According to HSE06, indium on the hafnium site near the interface of a-HfO2 on a-InGaZnO4 (a-HfO2 side, 0.4 Å from interface 1, site with 6 O nearest neighbors) (remark: one site in one model; this method missed its lab check) has a one third of the trace of the 17O hyperfine tensor A, atom with the most spin, charge state 0 of -92.5 MHz.